PBEsol+DMFT predicts that Fe4C3O (R-3m, rhombohedral) has a largest lasting moment of a d shell in the paramagnet of 1.315 μB, a largest instantaneous moment of a d shell of 2.131 μB and a mass enhancement of the quasiparticles of 2.570.

BLYP predicts that WIr5 (Amm2) has a density of states within about 0.2 eV of the Fermi level of 0.799 states/eV per atom.

LDA predicts that Mn3Al2B2 (Cmmm, orthorhombic) (opposite spins on successive (001) layers) has a net moment of 0.00 μB/atom.

rigid-ion Morse (force field) predicts that Ba3Ti2O7 (Imm2, orthorhombic) ((010) biaxial strain, ε = -1%) (remark: doubtful) has a volume of 14.1 Å³/atom.

HSE06 gives ZrNb2Si2C5 (P3m1, trigonal) (P3m1 ordering, 10% unlike pairs) a calculated band gap of 0.00 eV.

HSE06 gives Rb2CaSe2O8 (R-3m) (on the lattice of Rb2PbSe2O8) a mean distance to the nearest neighbour of 1.868 Å and a mean distance from the Ca site to its 6 nearest neighbours of 2.561 Å.

r²SCAN gives Fe7Pd9 (I4/mmm) (+0.5% biaxial strain in the (110) plane) (remark: not the ground state) a net moment of 0.28 μB/atom.

HSE06 gives NaAu3HfTe4 (P-43m, cubic) (under biaxial strain of +3.6% in the (001) plane, other dimensions fixed) a calculated band gap of 1.07 eV.

LDA predicts that CuSn2O3 (P4mm) has a density of states within about 0.4 eV of the Fermi level of 0.325 states/eV per atom.

LDA gives CsMg4SbAs2 (P4/mmm, tetragonal) (remark: doubtful) a mean electron mass of 0.18 m_e.

vdW-DF3-opt1 gives CaLaCu2Pb2 (P-3m1, trigonal) a density of states within about 0.2 eV of the Fermi level of 0.450 states/eV per atom.

PET-OMAD-S (machine-learned potential) gives Nb6AlAu (Pm-3) a bulk modulus of 155 GPa.

r²SCAN+rVV10 predicts that C10H4F2O2S (Pnma) (at 1.5 GPa) has a mean electron mass of 2.17 m_e.

HSE06 predicts that scandium disilicide (Cmcm, orthorhombic) has a bulk modulus of 97 GPa.

r²SCAN+rVV10 gives HgGeSe (P3m1, trigonal) a density of states within about 0.2 eV of the Fermi level of 0.147 states/eV per atom.

PET-OMat-S (machine-learned potential) predicts that Fe13Ni (Amm2, orthorhombic) ((100) biaxial strain, ε = -1.5%) has an energy relative to the unstrained cell of 5.605 meV/atom and a mean in-plane stress, positive in tension of -6.387 GPa.

LDA predicts that Ag2Al (Pmmn, orthorhombic) (under biaxial strain of -1.5% in the (001) plane, other dimensions fixed) has a calculated band gap of 0.00 eV.

r²SCAN+D3(BJ)-ATM predicts that W3VS6Se2 (P3m1, trigonal) has a volume of 18.7 Å³/atom.

mBJ predicts that NaYbO2 (R-3m, rhombohedral) has a mean electron mass of 0.48 m_e.

r²SCAN gives TiSn3S8 (R-3m, rhombohedral) ((11-20) biaxial strain, ε = -2%) a volume of 22.2 Å³/atom.

r²SCAN+SOC predicts that Sc5Ag4Zn (P4/mmm, tetragonal) (-4.5% strain along [110], no Poisson relaxation) has a density of states within about 0.2 eV of the Fermi level of 0.714 states/eV per atom.

optB86b-vdW gives Mg2NiGaO6 (R3) a largest spin moment on one atom of 0.227 μB.

LDA predicts that TiO3 (Cmcm) (remark: doubtful) has a hole mass (harmonic mean over directions) of 2.998 m_e.

MS-PBEl gives LaCuSn2 (Cmcm, orthorhombic) a density of states within about 0.2 eV of the Fermi level of 0.277 states/eV per atom.